Within r2SCAN + T-matrix and Boltzmann transport, Ni on C's site in 4H-SiC (P63mc) (4H polytype, quasi-cubic (k) C site, charge +2, Ni relaxed off the site, like an interstitial beside a vacancy, no free-carrier scattering, 1e20 defects/cm³) (remark: this method missed its lab check on dopants that give free carriers; the defect's scattering is probably a little low) is found to have an avg. phonon-defect scattering rate (ΔIFC only, f = 2 THz) of 0.75 ns⁻¹, an avg. phonon-defect scattering rate (ΔIFC only, f = 3 THz) of 7.1 ns⁻¹, an avg. phonon-defect scattering rate (ΔIFC only, f = 4 THz) of 100 ns⁻¹, an avg. phonon-defect scattering rate (ΔIFC only, f = 6 THz) of 71 ns⁻¹, an avg. phonon-defect scattering rate (ΔIFC only, f = 8 THz) of 140 ns⁻¹ and an avg. phonon-defect scattering rate (ΔIFC only, f = 12 THz) of 140 ns⁻¹.
Cu_i in monoclinic Ga2O3 (charge +1, no free-carrier scattering, 1e20 defects/cm³) was studied in r2SCAN + T-matrix and Boltzmann transport (remark: this method missed its lab check on dopants that give free carriers; the defect's scattering is probably a little low; the longest shear waves are probably too slow), where its avg. phonon-defect scattering rate (ΔIFC only, f = 1 THz) equals 0.34 ns⁻¹.
Within r2SCAN + T-matrix and Boltzmann transport, Li_i in c-In2O3 (charge +1, no free-carrier scattering, 1e20 defects/cm³) (remark: this method missed its lab check on dopants that give free carriers; the defect's scattering is probably a little low) is found to have an avg. phonon-defect scattering rate (ΔIFC only, f = 0.5 THz) of 0.0095 ns⁻¹, an avg. phonon-defect scattering rate (ΔIFC only, f = 1 THz) of 0.16 ns⁻¹, an avg. phonon-defect scattering rate (ΔIFC only, f = 1.5 THz) of 0.93 ns⁻¹, an avg. phonon-defect scattering rate (ΔIFC only, f = 2 THz) of 3.6 ns⁻¹, an avg. phonon-defect scattering rate (ΔIFC only, f = 3 THz) of 43 ns⁻¹ and an avg. phonon-defect scattering rate (ΔIFC only, f = 4 THz) of 51 ns⁻¹.
Within r2SCAN + T-matrix and Boltzmann transport, Be_Al in alpha-Al2O3 (R-3c, #167) (charge -1, Be relaxed off the site, no free-carrier scattering, 1e20 defects/cm³) (remark: this method missed its lab check on dopants that give free carriers; the defect's scattering is probably a little low) is found to have an avg. phonon-defect scattering rate (ΔIFC only, f = 2 THz) of 0.23 ns⁻¹, an avg. phonon-defect scattering rate (ΔIFC only, f = 3 THz) of 1.6 ns⁻¹, an avg. phonon-defect scattering rate (ΔIFC only, f = 4 THz) of 44 ns⁻¹, an avg. phonon-defect scattering rate (ΔIFC only, f = 6 THz) of 40 ns⁻¹, an avg. phonon-defect scattering rate (ΔIFC only, f = 8 THz) of 65 ns⁻¹ and an avg. phonon-defect scattering rate (ΔIFC only, f = 12 THz) of 92 ns⁻¹.
Ge_Zn in ZnInGaO4 (R3m, #160) (ordered model, charge +2, no free-carrier scattering, 1e20 defects/cm³) was studied in r2SCAN + T-matrix and Boltzmann transport (remark: this method missed its lab check on dopants that give free carriers; the defect's scattering is probably a little low; the real, disordered material conducts heat much less well), where its avg. phonon-defect scattering rate (ΔIFC only, f = 0.5 THz) equals 0.029 ns⁻¹, its avg. phonon-defect scattering rate (ΔIFC only, f = 1 THz) equals 0.53 ns⁻¹, its avg. phonon-defect scattering rate (ΔIFC only, f = 1.5 THz) equals 3.7 ns⁻¹, its avg. phonon-defect scattering rate (ΔIFC only, f = 2 THz) equals 28 ns⁻¹, its avg. phonon-defect scattering rate (ΔIFC only, f = 3 THz) equals 42 ns⁻¹ and its avg. phonon-defect scattering rate (ΔIFC only, f = 4 THz) equals 62 ns⁻¹.
Within PBEsol (partly with r2SCAN force constants) + T-matrix and Boltzmann transport, vanadium on a lattice site in diamond (C) (charge +1, V relaxed off the site, no free-carrier scattering, 1e20 defects/cm³) (remark: the same calculation in r2SCAN missed its lab check on dopants that give free carriers; from a small supercell, whose images affect the defect strongly) is found to have an avg. phonon-defect scattering rate (ΔIFC only, f = 4 THz) of 0.30 ns⁻¹, an avg. phonon-defect scattering rate (ΔIFC only, f = 6 THz) of 1.6 ns⁻¹, an avg. phonon-defect scattering rate (ΔIFC only, f = 8 THz) of 5.5 ns⁻¹, an avg. phonon-defect scattering rate (ΔIFC only, f = 12 THz) of 40 ns⁻¹, an avg. phonon-defect scattering rate (ΔIFC only, f = 16 THz) of 170 ns⁻¹ and an avg. phonon-defect scattering rate (ΔIFC only, f = 24 THz) of 120 ns⁻¹.
Ru on B's site in BN (F-43m) (charge +1, no free-carrier scattering, 1e20 defects/cm³) was studied in r2SCAN + T-matrix and Boltzmann transport (remark: this method missed its lab check on dopants that give free carriers; the defect's scattering is probably a little low), where its avg. phonon-defect scattering rate (ΔIFC only, f = 3 THz) equals 0.15 ns⁻¹, its avg. phonon-defect scattering rate (ΔIFC only, f = 4 THz) equals 0.54 ns⁻¹, its avg. phonon-defect scattering rate (ΔIFC only, f = 6 THz) equals 3.7 ns⁻¹, its avg. phonon-defect scattering rate (ΔIFC only, f = 8 THz) equals 21 ns⁻¹, its avg. phonon-defect scattering rate (ΔIFC only, f = 12 THz) equals 240 ns⁻¹ and its avg. phonon-defect scattering rate (ΔIFC only, f = 16 THz) equals 110 ns⁻¹.
Ge on Ga's site in wurtzite GaN (P63mc) (charge +1, no free-carrier scattering, 1e20 defects/cm³) was studied in r2SCAN + T-matrix and Boltzmann transport (remark: this method missed its lab check on dopants that give free carriers; the defect's scattering is probably a little low), where its avg. phonon-defect scattering rate (ΔIFC only, f = 1 THz) equals 0.0034 ns⁻¹, its avg. phonon-defect scattering rate (ΔIFC only, f = 1.5 THz) equals 0.018 ns⁻¹, its avg. phonon-defect scattering rate (ΔIFC only, f = 2 THz) equals 0.061 ns⁻¹, its avg. phonon-defect scattering rate (ΔIFC only, f = 3 THz) equals 0.38 ns⁻¹, its avg. phonon-defect scattering rate (ΔIFC only, f = 4 THz) equals 1.9 ns⁻¹ and its avg. phonon-defect scattering rate (ΔIFC only, f = 6 THz) equals 11 ns⁻¹.
Ta on In's site in zinc-blende InP (F-43m) (charge +2, no free-carrier scattering, 1e20 defects/cm³) was studied in r2SCAN + T-matrix and Boltzmann transport (remark: this method missed its lab check on dopants that give free carriers; the defect's scattering is probably a little low), where its avg. phonon-defect scattering rate (ΔIFC only, f = 0.5 THz) equals 0.044 ns⁻¹, its avg. phonon-defect scattering rate (ΔIFC only, f = 1 THz) equals 1.4 ns⁻¹, its avg. phonon-defect scattering rate (ΔIFC only, f = 1.5 THz) equals 20 ns⁻¹, its avg. phonon-defect scattering rate (ΔIFC only, f = 2 THz) equals 50 ns⁻¹ and its avg. phonon-defect scattering rate (ΔIFC only, f = 3 THz) equals 78 ns⁻¹.
As_O in MgO (charge +1, 2 unpaired electrons, no free-carrier scattering, 1e20 defects/cm³) was studied in r2SCAN + T-matrix and Boltzmann transport (remark: this method missed its lab check on dopants that give free carriers; the defect's scattering is probably a little low; leaves out scattering by the defect's spin or reorientation), where its avg. phonon-defect scattering rate (ΔIFC only, f = 2 THz) equals 1.5 ns⁻¹, its avg. phonon-defect scattering rate (ΔIFC only, f = 3 THz) equals 9.8 ns⁻¹, its avg. phonon-defect scattering rate (ΔIFC only, f = 4 THz) equals 43 ns⁻¹, its avg. phonon-defect scattering rate (ΔIFC only, f = 6 THz) equals 300 ns⁻¹, its avg. phonon-defect scattering rate (ΔIFC only, f = 8 THz) equals 230 ns⁻¹ and its avg. phonon-defect scattering rate (ΔIFC only, f = 12 THz) equals 270 ns⁻¹.
Within PBEsol (partly with r2SCAN force constants) + T-matrix and Boltzmann transport, Ag_i in Si (charge +1, no free-carrier scattering, 1e20 defects/cm³) (remark: the same calculation in r2SCAN missed its lab check on dopants that give free carriers) is found to have an avg. phonon-defect scattering rate (ΔIFC only, f = 1 THz) of 0.039 ns⁻¹, an avg. phonon-defect scattering rate (ΔIFC only, f = 1.5 THz) of 0.22 ns⁻¹, an avg. phonon-defect scattering rate (ΔIFC only, f = 2 THz) of 0.87 ns⁻¹, an avg. phonon-defect scattering rate (ΔIFC only, f = 3 THz) of 37 ns⁻¹, an avg. phonon-defect scattering rate (ΔIFC only, f = 4 THz) of 40 ns⁻¹ and an avg. phonon-defect scattering rate (ΔIFC only, f = 6 THz) of 69 ns⁻¹.
Within r2SCAN + T-matrix and Boltzmann transport, Ta_Zn in ZnO (charge +3, no free-carrier scattering, 1e20 defects/cm³) (remark: this method missed its lab check on dopants that give free carriers; the defect's scattering is probably a little low) is found to have an avg. phonon-defect scattering rate (ΔIFC only, f = 1.5 THz) of 100 ns⁻¹, an avg. phonon-defect scattering rate (ΔIFC only, f = 2 THz) of 48 ns⁻¹, an avg. phonon-defect scattering rate (ΔIFC only, f = 3 THz) of 110 ns⁻¹ and an avg. phonon-defect scattering rate (ΔIFC only, f = 4 THz) of 100 ns⁻¹.
Within PBEsol (partly with r2SCAN force constants) + T-matrix and Boltzmann transport, Zr on B's site in cubic BAs (F-43m) (charge +1, Zr relaxed off the site, no free-carrier scattering, 1e20 defects/cm³) (remark: the same calculation in r2SCAN missed its lab check on dopants that give free carriers; from a small supercell, whose images affect the defect strongly) is found to have an avg. phonon-defect scattering rate (ΔIFC only, f = 1.5 THz) of 0.88 ns⁻¹, an avg. phonon-defect scattering rate (ΔIFC only, f = 2 THz) of 3.2 ns⁻¹, an avg. phonon-defect scattering rate (ΔIFC only, f = 3 THz) of 33 ns⁻¹, an avg. phonon-defect scattering rate (ΔIFC only, f = 4 THz) of 140 ns⁻¹, an avg. phonon-defect scattering rate (ΔIFC only, f = 6 THz) of 84 ns⁻¹ and an avg. phonon-defect scattering rate (ΔIFC only, f = 8 THz) of 85 ns⁻¹.
Within r2SCAN + T-matrix and Boltzmann transport, Y_Ga in GaAs (neutral, 1e20 defects/cm³) (remark: this method missed its lab check) is found to have an avg. phonon-defect scattering rate (ΔIFC only, f = 0.5 THz) of 0.16 ns⁻¹, an avg. phonon-defect scattering rate (ΔIFC only, f = 1 THz) of 4.4 ns⁻¹, an avg. phonon-defect scattering rate (ΔIFC only, f = 1.5 THz) of 160 ns⁻¹, an avg. phonon-defect scattering rate (ΔIFC only, f = 2 THz) of 110 ns⁻¹, an avg. phonon-defect scattering rate (ΔIFC only, f = 3 THz) of 47 ns⁻¹ and an avg. phonon-defect scattering rate (ΔIFC only, f = 4 THz) of 4.0 ns⁻¹.
In_Sn in tetragonal rutile SnO2 (charge -1, no free-carrier scattering, 1e20 defects/cm³) was studied in r2SCAN + T-matrix and Boltzmann transport (remark: this method missed its lab check on dopants that give free carriers; the defect's scattering is probably a little low), where its avg. phonon-defect scattering rate (ΔIFC only, f = 1.5 THz) equals 0.11 ns⁻¹, its avg. phonon-defect scattering rate (ΔIFC only, f = 2 THz) equals 0.43 ns⁻¹, its avg. phonon-defect scattering rate (ΔIFC only, f = 3 THz) equals 13 ns⁻¹, its avg. phonon-defect scattering rate (ΔIFC only, f = 4 THz) equals 16 ns⁻¹, its avg. phonon-defect scattering rate (ΔIFC only, f = 6 THz) equals 24 ns⁻¹ and its avg. phonon-defect scattering rate (ΔIFC only, f = 8 THz) equals 41 ns⁻¹.
Ru_Al in AlN (charge +1, no free-carrier scattering, 1e20 defects/cm³) was studied in PBEsol (partly with r2SCAN force constants) + T-matrix and Boltzmann transport (remark: the same calculation in r2SCAN missed its lab check on dopants that give free carriers; the defect's scattering is probably a little low; from a small supercell, whose images affect the defect strongly), where its avg. phonon-defect scattering rate (ΔIFC only, f = 2 THz) equals 0.62 ns⁻¹, its avg. phonon-defect scattering rate (ΔIFC only, f = 3 THz) equals 5.3 ns⁻¹, its avg. phonon-defect scattering rate (ΔIFC only, f = 4 THz) equals 65 ns⁻¹, its avg. phonon-defect scattering rate (ΔIFC only, f = 6 THz) equals 70 ns⁻¹, its avg. phonon-defect scattering rate (ΔIFC only, f = 8 THz) equals 73 ns⁻¹ and its avg. phonon-defect scattering rate (ΔIFC only, f = 12 THz) equals 54 ns⁻¹.